Computed values

wurtzite AlN [P63mc], Ir on Al's site, charge 0, spin 1, about C3v symmetry, nucleus: N with 4 Al at 1.87 to 1.90 Å, 4.79 Å from the atom with the most spin, mean of 6 alike by HSE06 hybrid DFT => p-orbital spin population in the atom's PAW sphere 0.006 electrons
monoclinic HfO2 [P21/c], Rh on Hf's site, charge 0, spin 1/2, about C1 symmetry, nucleus: O with 1 Rh at 2.09 Å and 3 Hf at 2.17 to 2.27 Å, 2.09 Å from the atom with the most spin by HSE06 hybrid DFT => p-orbital spin population in the atom's PAW sphere 0.036 electrons
monoclinic ZrO2 [P21/c], Ge on Zr's site next to Ge on Zr's site, charge -1, spin 1/2, about C1 symmetry, nucleus: O with 1 Ge at 1.87 Å and 2 Zr at 2.09 to 2.11 Å, 1.87 Å from the atom with the most spin by HSE06 hybrid DFT (remark: this charge is never the stable one) => p-orbital spin population in the atom's PAW sphere 0.046 electrons
cubic Y2O3 [Ia-3], N on O's site next to a vacancy of O, charge 0, spin 1/2, about C1 symmetry, nucleus: N with 4 Y at 2.20 to 2.28 Å, part of the defect, 4.51 Å from the atom with the most spin by HSE06 hybrid DFT => p-orbital spin population in the atom's PAW sphere 0.014 electrons
GaN, substitutional Li on the Ga site paired with substitutional O on the N site, charge +1, spin 1, about C1 symmetry, nucleus: N with 3 Ga at 1.95 Å and 1 Li at 2.31 Å, with the most spin, mean of 2 alike by HSE06 hybrid DFT => p-orbital spin population in the atom's PAW sphere 0.499 electrons
alpha-Al2O3 [R-3c], Ca on Al's site next to a vacancy of O, charge +2, spin 1/2, about C1 symmetry, nucleus: O with 3 Al at 1.84 to 1.91 Å and 1 Ca at 2.33 Å, 2.67 Å from the atom with the most spin by HSE06 hybrid DFT => p-orbital spin population in the atom's PAW sphere 0.021 electrons
tetragonal rutile SnO2, substitutional In on the Sn site, charge 0, spin 1/2, about Cs symmetry, nucleus: O with 2 Sn at 2.15 to 2.17 Å and 1 In at 2.29 Å, with the most spin by HSE06 hybrid DFT => p-orbital spin population in the atom's PAW sphere 0.709 electrons
tetragonal SrTiO3 [I4/mcm], F on O's site next to Mg on Ti's site, charge 0, spin 1/2, on the O site with 4 Sr and 2 Ti at a mean 2.49 Å, about C1 symmetry, nucleus: O with 1 Ti at 1.84 Å, 1 Mg at 2.01 Å and 4 Sr at 2.72 to 2.85 Å, 2.78 Å from the atom with the most spin by HSE06 hybrid DFT (remark: this charge is never the stable one; some of the distortion may be the host's own) => p-orbital spin population in the atom's PAW sphere 0.044 electrons
hexagonal La2O3 [P-3m1], Co on La's site, charge +2, spin 3, about Cs symmetry, nucleus: O with 1 Co at 1.79 Å and 3 La at 2.61 to 2.77 Å, 1.79 Å from the atom with the most spin by HSE06 hybrid DFT (remark: a lower, rearranged state exists) => p-orbital spin population in the atom's PAW sphere 0.379 electrons
BN [F-43m], Be on B's site next to a vacancy of N, charge -1, spin 1/2, about Cs symmetry, nucleus: N with 4 B at 1.54 to 1.57 Å, 4.08 Å from the atom with the most spin, mean of 2 alike by HSE06 hybrid DFT => p-orbital spin population in the atom's PAW sphere 0.011 electrons
HfZrO4 [Pc], substitutional Ga on the Hf site paired with substitutional Ti on the Hf site, polar orthorhombic phase, Hf and Zr in alternate (001) planes, charge 0, spin 1/2, about C1 symmetry, nucleus: O with 1 Hf at 2.10 Å, 1 O at 2.17 Å, 1 Ti at 2.17 Å and 1 Zr at 2.22 Å, 2.17 Å from the atom with the most spin by HSE06 hybrid DFT (remark: a lower, rearranged state exists) => p-orbital spin population in the atom's PAW sphere 0.401 electrons
MgO, substitutional Al on the Mg site paired with a H interstitial defect, charge +1, spin 1/2, about Cs symmetry, nucleus: O with 1 H at 1.97 Å and 6 Mg at 2.06 to 2.18 Å, 1.97 Å from the atom with the most spin by HSE06 hybrid DFT (remark: this charge is never the stable one) => p-orbital spin population in the atom's PAW sphere 0.081 electrons